Q: What does r²SCAN+rVV10 give for a free-standing fluorite-type CeO2 (Fm-3m) nanosheet with (111) faces and 5 cation layers (with 1 × (3 O replaced by 2 N) on each face per 51 Å² cell) (remark: not checked against measurements)?
A: The mean bond length of N bound to 4 cations (at the surface) is 2.23 Å, the mean Bader charge of N bound to 4 cations (at the surface) is -1.34 e, the mean bond length of O bound to 3 cations (at the surface) is 2.32 Å, the mean Bader charge of O bound to 3 cations (at the surface) is -1.21 e, the mean bond length of O bound to 4 cations (at the surface) is 2.39 Å and the mean Bader charge of O bound to 4 cations (at the surface) is -1.23 e.